the europium tantalum tungsten oxide EuTaWO<sub>6</sub> (space group P4mm, tetragonal) was studied in r2SCAN, where its compression modulus equals 222 GPa. the potassium lithium scandium phosphide K<sub>2</sub>LiScP<sub>2</sub> (space group P-4m2, tetragonal) was studied in HSEsol, where its computed bandgap energy equals 2.4 eV. the calcium rhodium arsenide Ca<sub>3</sub>Rh<sub>5</sub>As (space group R-3m, rhombohedral) was studied in r2SCAN+rVV10, where its average volume per atom equals 17 Å³/atom. CsCdI3 (space group Pnma) was studied in r2SCAN, where its net magnetization equals 0.0 μ_B/atom. Within r2SCAN, Y13Co6 (space group Im-3) is found to have a net magnetization of 0.1 μ_B/atom. Within HSE06, MgBe4CdAs4 (space group R-3m) is found to have a computed direct gap E<sub>g</sub>^dir of 0.71 eV and a calculated density of 4.38 g/cm^3. Within r2SCAN+U, iron(II) molybdate (space group P-1, triclinic) is found to have a largest local moment of 3.39 μ_B, a μ_0M_s of 0.00 T and a FM stabilisation energy against the most favourable competing order of -8 meV per magnetic atom. Within PBE, the Yb-Au-Pb compound YbAuPb (space group F-43m, cubic) is found to have an average volume per atom of 28 Å³/atom.